DFT (PBE) run on WMoO6 (Pmma, orthorhombic), Pmma configuration, 33% heteroatomic pairs (remark: doubtful: it includes the strain energy of another functional's geometry) finished: energy relative to the Pmma order with 67% unlike pairs = -0.631 meV/atom